DFT results

YCuSi [P-6m2], element: Cu; r²SCAN; E_bind (least tightly bound Cu atom) 1.58 eV; V(pristine) − V(with one vacancy) for the most weakly bound Cu atom 3.7 Å^3; ΔM_tot of the cell on removal of one Cu atom 0.00 μ_B